We ran r2SCAN meta-GGA on the (101) face of Al4ZnNi2Hf (#139) (no spin) and found that its surface energy σ is 1.80 J m⁻².
When the (101) face of In6ZrLi (#123) is calculated with r2SCAN meta-GGA, the surface energy σ is 0.68 J m⁻².
We ran r2SCAN meta-GGA on the (102) face of Sn2CdMgP4 (#82) and found that its surface energy σ is 0.78 J m⁻².
We ran r2SCAN meta-GGA on the (310) face of Cu3RbSe2 (#12) and found that its surface energy σ is 0.30 J m⁻².
We ran r2SCAN meta-GGA on the (010) face of Al2Te3 (#9) (remark: perhaps lowered by a distortion) and found that its surface energy σ is 0.38 J m⁻².
When the (111) surface of NdB6 (Pm-3m) is calculated with r2SCAN meta-GGA, the surface energy σ is 1.55 J m⁻².
We ran r2SCAN+rVV10 on the (001) face of SnMgCu2Te4 (#121) and found that its surface energy σ is 0.41 J m⁻².
When the (112) face of ZnMgO2 (#122) is calculated with r2SCAN meta-GGA, the surface energy σ is 1.67 J m⁻².
We ran r2SCAN+rVV10 on the (101) face of Al2CS (#122) (remark: may be polar) and found that its surface energy σ is 2.00 J m⁻².
We ran r2SCAN meta-GGA on the (10-1) face of β-Ca2SiO4 (#14) and found that its surface energy σ is 1.02 J m⁻².
When the (11-20) face of Zn7Ta6 (#166) is calculated with r2SCAN meta-GGA, the surface energy σ is 2.36 J m⁻².
We ran r2SCAN meta-GGA on the (110) face of Fe2CaO4 (#63) and found that its surface energy σ is 0.90 J m⁻².